| formula | functional | remark | result |
|---|---|---|---|
| amorphous Ti0.64Zr0.36O2 | r²SCAN+rVV10 | a learned potential made the glass | density 4.583 g/cm³; modulus of elasticity 135 GPa; average number of nearest neighbors per cation 6.11; average bond length d_avg 2.024 Å; ΔE_form -3.43 eV atom⁻¹ |
| amorphous Ti0.81Nb0.19O2.095 | r²SCAN+rVV10 | a learned potential made the glass | density 4.095 g/cm³; modulus of elasticity 119 GPa; average number of nearest neighbors per cation 5.71; average bond length d_avg 1.956 Å; ΔE_form -3.19 eV atom⁻¹ |
| amorphous Zn0.52Ga0.23In0.19Zr0.06O1.27 | r²SCAN+rVV10 | a learned potential made the glass | density 5.682 g/cm³; modulus of elasticity 100 GPa; average number of nearest neighbors per cation 4.63; average bond length d_avg 2.010 Å; ΔE_form -1.86 eV atom⁻¹ |
| amorphous Zr93Ti7 oxide | r²SCAN+rVV10 | a learned potential made the glass | density 5.503 g/cm³; modulus of elasticity 143 GPa; average number of nearest neighbors per cation 6.62; average bond length d_avg 2.126 Å; ΔE_form -3.64 eV atom⁻¹ |
| amorphous Zr0.77Zn0.13Nb0.05Te0.05O1.895 | r²SCAN+rVV10 | a learned potential made the glass | density 5.431 g/cm³; modulus of elasticity 115 GPa; average number of nearest neighbors per cation 6.04; average bond length d_avg 2.105 Å; ΔE_form -3.27 eV atom⁻¹ |
| amorphous Al0.74Y0.18Hf0.08O1.54 | r²SCAN+rVV10 | a learned potential made the glass | density 4.259 g/cm³; modulus of elasticity 146 GPa; average number of nearest neighbors per cation 5.03; average bond length d_avg 1.963 Å; ΔE_form -3.40 eV atom⁻¹ |
| B24W76 glass | DFT-r2SCAN | a learned potential made the glass | density 17.04 g/cm³; mean coordination number 12.0; average bond length d_avg 2.714 Å; ΔE_form 0.160 eV atom⁻¹ |
| amorphous Sn0.57Zn0.25In0.18O1.66 | r²SCAN+rVV10 | a learned potential made the glass | density 6.477 g/cm³; modulus of elasticity 119 GPa; average number of nearest neighbors per cation 5.54; average bond length d_avg 2.076 Å; ΔE_form -1.73 eV atom⁻¹ |
| amorphous In0.75Zn0.25O1.375 | r²SCAN+rVV10 | a learned potential made the glass | density 6.611 g/cm³; modulus of elasticity 106 GPa; average number of nearest neighbors per cation 5.25; average bond length d_avg 2.126 Å; ΔE_form -1.72 eV atom⁻¹ |
| amorphous Sn0.78In0.14Zn0.08O1.85 | r²SCAN+rVV10 | a learned potential made the glass | density 6.552 g/cm³; modulus of elasticity 129 GPa; average number of nearest neighbors per cation 5.77; average bond length d_avg 2.081 Å; ΔE_form -1.75 eV atom⁻¹ |
| amorphous Si51Ti23Al21B5 oxide | r²SCAN+rVV10 | a learned potential made the glass | density 2.566 g/cm³; modulus of elasticity 71.6 GPa; average number of nearest neighbors per cation 4.17; average bond length d_avg 1.705 Å; ΔE_form -3.04 eV atom⁻¹ |
| amorphous Ti59Al29Zr12 | DFT-r2SCAN | a learned potential made the glass | density 4.434 g/cm³; mean coordination number 12.1; average bond length d_avg 2.913 Å; ΔE_form -0.133 eV atom⁻¹ |
| amorphous Hf0.42Al0.29Zr0.2La0.09OxNy (N/(N+O) = 0.05) | r²SCAN+rVV10 | a learned potential made the glass | density 6.817 g/cm³; modulus of elasticity 138 GPa; average number of nearest neighbors per cation 5.81; average bond length d_avg 2.086 Å; ΔE_form -3.48 eV atom⁻¹ |
| amorphous In53Zn36W11 oxide | r²SCAN+rVV10 | a learned potential made the glass | density 6.684 g/cm³; modulus of elasticity 104 GPa; average number of nearest neighbors per cation 5.20; average bond length d_avg 2.080 Å; ΔE_form -1.80 eV atom⁻¹ |
| Mo78W22 glass | DFT-r2SCAN | a learned potential made the glass | density 11.82 g/cm³; mean coordination number 12.9; average bond length d_avg 2.888 Å; ΔE_form 0.361 eV atom⁻¹ |
| amorphous S11Sb35Te54 | r²SCAN+rVV10 | a learned potential made the glass | density 5.635 g/cm³; modulus of elasticity 21.0 GPa; mean coordination number 2.57; average bond length d_avg 2.826 Å; ΔE_form -0.0257 eV atom⁻¹ |
| amorphous S0.8Ge0.2 | r²SCAN+rVV10 | a learned potential made the glass | density 2.447 g/cm³; modulus of elasticity 10.8 GPa; mean coordination number 2.40; average bond length d_avg 2.178 Å; ΔE_form -0.143 eV atom⁻¹ |
| amorphous Si0.52Sr0.39Zn0.09O1.52 | r²SCAN+rVV10 | a learned potential made the glass | density 3.631 g/cm³; modulus of elasticity 62.5 GPa; average number of nearest neighbors per cation 5.24; average bond length d_avg 2.177 Å; ΔE_form -3.07 eV atom⁻¹ |
| amorphous Si0.5Na0.35Li0.15O1.25 | r²SCAN+rVV10 | a learned potential made the glass | density 2.347 g/cm³; modulus of elasticity 51.6 GPa; average number of nearest neighbors per cation 4.33; average bond length d_avg 1.992 Å; ΔE_form -2.71 eV atom⁻¹ |
| amorphous Zr0.68Hf0.17Si0.15O2 | r²SCAN+rVV10 | a learned potential made the glass | density 5.590 g/cm³; modulus of elasticity 126 GPa; average number of nearest neighbors per cation 6.02; average bond length d_avg 2.078 Å; ΔE_form -3.55 eV atom⁻¹ |
| amorphous Co68Ta18P14 | DFT-r2SCAN | a learned potential made the glass | density 10.64 g/cm³; mean coordination number 12.2; average bond length d_avg 2.568 Å; ΔE_form -0.128 eV atom⁻¹ |
| amorphous As27S14Sb32Te27 | r²SCAN+rVV10 | a learned potential made the glass | density 5.339 g/cm³; modulus of elasticity 24.1 GPa; mean coordination number 2.70; average bond length d_avg 2.684 Å; ΔE_form 0.00804 eV atom⁻¹ |
| amorphous Sb15Si31Te54 | r²SCAN+rVV10 | a learned potential made the glass | density 4.652 g/cm³; modulus of elasticity 21.9 GPa; mean coordination number 2.81; average bond length d_avg 2.604 Å; ΔE_form 0.0337 eV atom⁻¹ |
| amorphous Hf44Si31La25 oxynitride with 23% N | r²SCAN+rVV10 | a learned potential made the glass | density 6.798 g/cm³; modulus of elasticity 116 GPa; average number of nearest neighbors per cation 5.67; average bond length d_avg 2.157 Å; ΔE_form -3.04 eV atom⁻¹ |